DFT results

## Al3CoNiPtZr3 (P-6)
r²SCAN results
bulk modulus: 152 GPa

## Ba2O3Sr (Fddd)
r²SCAN results
bulk modulus: 80 GPa

## IrMoZn (P4mm)
r²SCAN results
bulk modulus: 214 GPa

## Bi2GePt3 (Cmcm)
r²SCAN results
bulk modulus: 125 GPa

## Ir4PdY5 (P4/mmm)
r²SCAN results
bulk modulus: 129 GPa

## InRh2Sn2 (Pmmn)
r²SCAN results
bulk modulus: 126 GPa

## beta-lutetium disilicate
r²SCAN results
bulk modulus: 160 GPa

## CdBeSe2 (Pmc21)
r²SCAN results
bulk modulus: 62 GPa

## GeMnRhTi (F-43m)
r²SCAN results
bulk modulus: 223 GPa

## Ga8MgZn2 (C2/m)
r²SCAN results
bulk modulus: 54 GPa

## CLa3Te (Pnma)
r²SCAN+rVV10 results
bulk modulus: 54 GPa

## Sc5Zr4Ag (P4/mmm)
r²SCAN results
bulk modulus: 73 GPa